Pb solute atom in the [001]-tilt Σ5 (210) symmetric grain boundary of bcc Mo, 0.89 nm² per solute atom | r2SCAN (remark: not checked against measurements) | E_seg^FS (substitutional site in bulk Mo → as-cleaved surface site, negative = bound): -3.43 eV